With r²SCAN, we obtain for an O atom (bonded to 2 Ga and 2 Zn; 2.54 Å from the defect) at an O vacancy holding one H (charge +1; as H on metal; the missing O was bonded to 2 In, 1 Ga and 1 Zn; nearest metals In at 2.1 Å, Zn at 2.2 Å, Ga at 2.2 Å, In at 2.8 Å and Ga at 3.3 Å) in a-InGaZnO4 model prepared by cooling at 3 K/ps (remark: such values missed their lab check; a learned potential made the glass; includes a lasting rearrangement of the glass) a ¹⁷O quadrupolar coupling constant C_Q of 2.73 MHz and an EFG asymmetry parameter η of 0.41.